HSE06 on r2SCAN geometries run on amorphous-phase InGaZnO4, Zn atom (bonded to 4 O at 1.89 to 1.98 Å), quenched structure 1, no defects (remark: such values missed their lab check; a learned potential made the glass) finished: quadrupole coupling C_Q of ⁶⁷Zn = -13.0 MHz